crystal	symmetry	case	method	remark	result
ordered PtS0.75Se1.25	-	Bi_{Pt} center (site 4 of 4) in a sheet, dopant: Bi, 25%	DFT-PBEsol	doubtful	total spin magnetic moment of the cell 0.425 μ_B; maximum spin magnetic moment on a single atom 0.080 μ_B
β-GaSe	P63/mmc	Ir substituting for Ga, 1 in 16	rVV10	doubtful	total spin magnetic moment of the cell 0.221 μ_B; maximum spin magnetic moment on a single atom 0.121 μ_B
ScZnGaO4	Imma	Cd_{Ga} center, 1 out of 4	OFR2	-	total spin magnetic moment of the cell 0.999 μ_B; maximum spin magnetic moment on a single atom 0.140 μ_B
Rb2CoI4	P2_1/m	neutral v_{I} center (site 1 of 3), 28-site supercell	DFT-PBEsol	-	total spin magnetic moment of the cell 11 μ_B; maximum spin magnetic moment on a single atom 2.222 μ_B
cubic barium tin oxide	Pm-3m	Lu_{Sn} center, 1 out of 8	PBEsol+D3(BJ)	doubtful	total spin magnetic moment of the cell 0.005 μ_B; maximum spin magnetic moment on a single atom 0.000 μ_B
Fe2AlGe	P4/mmm	neutral Fe_{Al} center, 32-site supercell	HISS	doubtful	total spin magnetic moment of the cell 35.19 μ_B
Cs3Ag2Cl3Br2	Fmmm	Se substituting for Cl (next to 6 Cs), 1 in 9	r2SCAN+rVV10	-	total spin magnetic moment of the cell 1 μ_B; maximum spin magnetic moment on a single atom 0.866 μ_B
Al2BAs3	I-4m2	Si substituting for B, 1 in 5	DFT (r2SCAN)	doubtful	total spin magnetic moment of the cell 0.259 μ_B; maximum spin magnetic moment on a single atom 0.031 μ_B
ScGa2AlN4	P-4m2	neutral v_{Ga} center, 32-site supercell	HLE17	doubtful: the cell, or its vacuum, may be too small for this result	total spin magnetic moment of the cell 0.998 μ_B; maximum spin magnetic moment on a single atom 0.390 μ_B
monoclinic scandia	-	Pt_{Sc} center (site 3 of 3), 1 out of 12	DFT-PBEsol	-	total spin magnetic moment of the cell 1 μ_B; maximum spin magnetic moment on a single atom 0.470 μ_B
SiBiTe3	-	Sn substituting for Bi in a sheet, 1 in 6	DFT-PBEsol	doubtful	total spin magnetic moment of the cell 0.500 μ_B; maximum spin magnetic moment on a single atom 0.076 μ_B
In2AlPAs2	P3m1	neutral P vacancy (next to 3 Al and 1 In), 48-atom cell	mBEEF	doubtful: the moment doesn't fit the electron count, so bands are partly filled on this k-mesh	total spin magnetic moment of the cell 0.778 μ_B; maximum spin magnetic moment on a single atom 0.044 μ_B
In2Ga5P7	Cm	Hf_{In} center (site 2 of 2), 1 out of 4	WC	doubtful	total spin magnetic moment of the cell 0.374 μ_B; maximum spin magnetic moment on a single atom 0.184 μ_B
CaC2-type barium peroxide	-	Sc_{Ba} center, dopant: Sc, 12.5%	r2SCAN+D3(BJ)	-	total spin magnetic moment of the cell 1 μ_B; maximum spin magnetic moment on a single atom 0.663 μ_B
H6CoN2Cl2	Imma	neutral v_{Cl} center, 44-site supercell	DFT-PBEsol	doubtful: the moment doesn't fit the electron count, so bands are partly filled on this k-mesh	total spin magnetic moment of the cell 5.439 μ_B; maximum spin magnetic moment on a single atom 1.998 μ_B
InCdTiCl6	P312	neutral In_{i} center, 27-site supercell	DFT (LDA)	-	total spin magnetic moment of the cell 3.998 μ_B; maximum spin magnetic moment on a single atom 1.125 μ_B
CsClF2	Pnnm	neutral F vacancy, 32-atom cell	r2SCAN+D3(BJ)	-	total spin magnetic moment of the cell 1 μ_B; maximum spin magnetic moment on a single atom 0.458 μ_B
TeSe2	-	P_{Se} center in a sheet, 1 out of 24	DFT-PBEsol	doubtful: the moment doesn't fit the electron count, so bands are partly filled on this k-mesh	total spin magnetic moment of the cell 0.845 μ_B; maximum spin magnetic moment on a single atom 0.036 μ_B
ordered In0.375Al0.625N	Cm	Mg_{Al} center (site 4 of 5), 1 out of 10	rSCAN	doubtful	total spin magnetic moment of the cell 0.331 μ_B; maximum spin magnetic moment on a single atom 0.086 μ_B
ε-InSe	P-6m2	Cd substituting for In (site 2 of 2), 1 in 16	HSE06+D3(BJ)	doubtful	total spin magnetic moment of the cell 0.500 μ_B; maximum spin magnetic moment on a single atom 0.065 μ_B
Cd5ZnSTe5	P3m1	neutral v_{Cd} center (site 4 of 5), 36-site supercell	hybrid DFT (HSE06)	doubtful	total spin magnetic moment of the cell 0.000 μ_B
chalcopyrite copper indium telluride	-	W_{In} center, dopant: W, 25%	mBEEF	-	total spin magnetic moment of the cell 1.083 μ_B; maximum spin magnetic moment on a single atom 0.841 μ_B
Cu2HgSiS4	Pmn2_1	Re_{Hg} center, 1 out of 4	DFT (LDA)	-	total spin magnetic moment of the cell 0.999 μ_B; maximum spin magnetic moment on a single atom 0.487 μ_B
nickel (Ni)	Fm-3m	Sb_{Ni} center, 1 out of 27	DFT (r2SCAN)	doubtful	total spin magnetic moment of the cell 18.06 μ_B
CdZnS2	P-4m2	neutral Cd vacancy, 32-atom cell	r2SCAN+D4	doubtful	total spin magnetic moment of the cell 0.000 μ_B; maximum spin magnetic moment on a single atom 0.000 μ_B
ilmenite nickel(II) titanate	-	Ge_{Ni} center, 1 out of 8	r2SCAN+rVV10	not the ground state	total spin magnetic moment of the cell 12 μ_B; maximum spin magnetic moment on a single atom 1.592 μ_B
TiMnRuAl	F-43m	Mo_{Mn} center, 1 out of 8	optPBE-vdW	doubtful	total spin magnetic moment of the cell 16.41 μ_B
niobium(V) oxide (Nb2O5)	P-1	Ru_{Nb} center, 1 out of 8	DFT (r2SCAN)	-	total spin magnetic moment of the cell 3 μ_B; maximum spin magnetic moment on a single atom 1.452 μ_B
tetragonal platinum monosulfide	-	Mo_{Pt} center, 1 out of 16	r2SCAN+rVV10	doubtful: the cell's symmetry or starting geometry may have kept it from a lower structure	total spin magnetic moment of the cell 0.000 μ_B; maximum spin magnetic moment on a single atom 0.000 μ_B
Ti4Cu2O	Fd-3m	Ta_{Cu} center, 1 out of 8	HSE03	-	total spin magnetic moment of the cell 6.911 μ_B; maximum spin magnetic moment on a single atom 0.544 μ_B
ZrPd2O6	P-31m	Ag_{Pd} center, 1 out of 6	r2SCAN+D3(BJ)-ATM	-	total spin magnetic moment of the cell 1 μ_B; maximum spin magnetic moment on a single atom 0.404 μ_B
Ge2AlTaO6	-	Bi substituting for Ge in a sheet, 1 in 6	TASK	-	total spin magnetic moment of the cell 1 μ_B; maximum spin magnetic moment on a single atom 0.338 μ_B